CaLaAg4Si4 (space group P4/mmm) | DFT (r2SCAN) | ΔH_f -0.40 eV/atom
Co3(AsO4)2 (cobalt(II) arsenate) (space group P21/c) | r2SCAN+U | E_hull 0.0 meV per atom | theoretical density 5.16 g/cm³ [experiment: density 5.2 g/cm³ (single crystal, X-ray density, X-ray diffraction)]
Cs3KNa2Bi2 (space group P3m1) | r2SCAN+rVV10 | electron effective mass m* 0.14 m_e
HfTa2AlC2 (space group P63/mmc) | DFT (r2SCAN) | electric field gradient V_zz at Hf 1.90 ×10²¹ V/m² | quadrupole asymmetry parameter for hafnium 0.00 | magnitude of the Hf quadrupole coupling constant 155 MHz | max. NQR freq. (Hf) 33.3 MHz | electric field gradient V_zz at Ta 9.87 ×10²¹ V/m² | quadrupole asymmetry parameter for tantalum 0.00
Mn3Pd12In (space group P4/mmm) | DFT (r2SCAN) | bulk resistivity times mean free path along the axis where the product is largest 13.2 ×10⁻¹⁶ Ω m² | current spin polarization 25 %
Mg2Ni4Ga3 (space group Cmce) | DFT (r2SCAN) | spectral width of the indefinite-permittivity range 0.00 eV | absorptive part ε_2 of the interband dielectric function averaged from 800 to 2500 nm 49
Ca4Ir (space group I41/amd) | DFT (r2SCAN) | perceptual lightness L* 75 | redness (a*) 7 | colour coordinate b* 5 | chroma C* 8
Y4PdPSe2 (space group P2/m) | DFT (r2SCAN) | bulk resistivity times mean free path along the axis where the product is largest 43.3 ×10⁻¹⁶ Ω m²
BaSrMg10 (space group Pmmm) | DFT (r2SCAN) | bulk modulus 30 GPa
Ta3In (space group P4/mmm) | DFT (r2SCAN) | Bader volume averaged over Ta sites 18.0 Å^3 | Bader volume averaged over In sites 20.9 Å^3
CaLa3Te4 (space group Cmmm) | r2SCAN+rVV10 | closest Ca–Te contact distance 3.16 Å | closest La–Te contact distance 3.22 Å
Pd2Pt9Ag (space group P4/mmm) | DFT (r2SCAN) | Pd 4d partial density of states at the Fermi level per eV per Pd atom 1.64 | Pt 5d partial density of states at the Fermi level per eV per Pt atom 1.40 | Ag 4d partial density of states at the Fermi level per eV per Ag atom 0.17